Calculated properties

r²SCAN predicts that Cd substituting for Nb in LiNbO2 (P63/mmc) (1 in 8) (remark: doubtful) has a net spin moment of the cell of 0.215 μB and a largest spin moment on one atom of 0.030 μB.
PBEsol gives Ba2InTe4 (P21/m, #11) a volume of 36.7 Å³/atom.